{"formula": "BiLiO3", "sg": "R3c", "case": "in the LiNbO3 lattice", "xc": "hybrid DFT (HSE06)", "calculated energy gap [eV]": 2.16, "lab value": "unstrained BiLiO3 (Pccn): optical gap = 1.8 eV (diffuse reflectance)"}
{"formula": "C10H10F6IN2P", "sg": "C2/m", "xc": "SOGGA", "calculated energy gap [eV]": 3.45}
{"formula": "Yb4Sb2O", "sg": "I4/mmm", "case": "in the Eu4Sb2O lattice", "xc": "TASK", "remark": "4f levels left out", "calculated energy gap [eV]": 1.70}
{"formula": "Ti2V2Si2C", "sg": "Cm", "case": "at 12 GPa", "xc": "DFT (PBEsol)", "calculated energy gap [eV]": 0.00}
{"formula": "AgRu5W4", "sg": "C2/m", "case": "in the Nb4Ru5Ag lattice", "xc": "hybrid DFT (HSE06)", "calculated energy gap [eV]": 0.00}
{"formula": "GaNiRu2Zr4", "sg": "R-3m", "case": "uniaxial [0001] strain of +1.6%", "xc": "DFT (r2SCAN)", "calculated energy gap [eV]": 0.00}
{"formula": "cubic spinel Ga2ZnO4", "xc": "HSE12", "calculated energy gap [eV]": 4.87}
{"formula": "SnHf3C4", "sg": "Pm", "xc": "WC", "calculated energy gap [eV]": 0.00}
{"formula": "ordered Sn0.4Ge0.6S0.2Se0.8", "sg": "R3m", "case": "-1.2% (10-10) biaxial strain", "xc": "hybrid DFT (HSE06)", "calculated energy gap [eV]": 0.33}
{"formula": "B4P2BiSb", "sg": "P3m1", "xc": "rSCAN", "calculated energy gap [eV]": 0.00}
{"formula": "Cd2STe", "sg": "Pmc21", "xc": "hybrid DFT (HSE06)", "calculated energy gap [eV]": 1.50}
{"formula": "PdNiNb", "sg": "Pmmn", "xc": "DFT (r2SCAN)", "calculated energy gap [eV]": 0.00}
{"formula": "BeLiNaGeSe4", "sg": "I-4", "case": "uniaxial [001] strain of -1%", "xc": "hybrid DFT (HSE06)", "calculated energy gap [eV]": 3.08}
{"formula": "MgCaSr2Cl8", "sg": "Cmmm", "case": "+1% (100) biaxial strain", "xc": "hybrid DFT (HSE06)", "calculated energy gap [eV]": 6.17}
{"formula": "CrRbS2O8", "sg": "P-3", "xc": "PBEsol+DMFT", "calculated energy gap [eV]": 2.89}
{"formula": "CoPSiO", "sg": "Pmc21", "xc": "hybrid DFT (HSE06)", "calculated energy gap [eV]": 0.00}
{"formula": "Ag2HfSe3", "sg": "C2/m", "xc": "DFT (r2SCAN)", "calculated energy gap [eV]": 1.04}
{"formula": "ordered Mg0.5Zn1.5PbTe3", "sg": "P3m1", "case": "in the MgHg2Zn3Te6 lattice", "xc": "GW (G0W0@r2SCAN)", "calculated energy gap [eV]": 1.20}
{"formula": "YbRbS2", "sg": "P63/mmc", "xc": "DFT (r2SCAN)", "remark": "4f levels left out", "calculated energy gap [eV]": 2.80}
{"formula": "Sr2ZnPBi", "sg": "Cmc21", "case": "under 4 GPa", "xc": "hybrid DFT (HSE06)", "calculated energy gap [eV]": 0.42}
{"formula": "Na2InGaTe4", "sg": "Amm2", "xc": "WC", "calculated energy gap [eV]": 0.34}
{"formula": "CH7F5N6O2S", "sg": "P-1", "case": "under 3 GPa", "xc": "DFT (LDA)", "calculated energy gap [eV]": 2.92}
{"formula": "PbSi4O9", "sg": "P-6c2", "xc": "M05-2X", "calculated energy gap [eV]": 7.79}
{"formula": "SnNiFe2", "sg": "P4/mmm", "xc": "hybrid DFT (HSE06)", "calculated energy gap [eV]": 0.00}
{"formula": "Ba2MnTeO6", "sg": "P4/mmm", "case": "P4/mmm order with 67% unlike pairs", "xc": "HISS", "calculated energy gap [eV]": 0.00}
{"formula": "CdClI", "sg": "P2/m", "xc": "DD-r2SCANH", "calculated energy gap [eV]": 4.18}
{"formula": "CuAgIn2S3Te", "sg": "Cm", "xc": "hybrid DFT (HSE06)", "calculated energy gap [eV]": 0.89}
{"formula": "Cr6N", "sg": "P-31m", "xc": "hybrid DFT (HSE06)", "calculated energy gap [eV]": 0.00}
{"formula": "Mg7Se5Te2", "sg": "R3m", "xc": "hybrid DFT (HSE06)", "calculated energy gap [eV]": 2.45}
{"formula": "CaCrH6", "sg": "R-3", "xc": "r2SCAN+SOC", "calculated energy gap [eV]": 0.00}
{"formula": "C6Cl4O2", "sg": "P21/c", "case": "-0.75% (001) biaxial strain", "xc": "HSE06+D3", "calculated energy gap [eV]": 2.56}
{"formula": "Pt6PdCoGe4", "sg": "Pm", "xc": "optPBE-vdW", "calculated energy gap [eV]": 0.00}